DFT results

According to SevenNet-l3i5 (machine-learned potential), rock-salt gadolinium monosulfide (110) (3.9 Å thin film) (remark: not the ground state) has a surface energy of 1.05 J/m2.
At the r2SCAN meta-GGA level, the (10-10) surface of L11 NiCu (R-3m) (6.4 Å film) shows a surface energy of 2.27 J/m2.